Simulation summary

diamond-cubic Ge (Fd-3m), Ga on Ge's site next to interstitial F, at the measured lattice, charge 0, C1 but nearly Cs symmetry by HSE -> bond length F-Ge (at the defect, 64-site cell, one k-point) 1.847 Å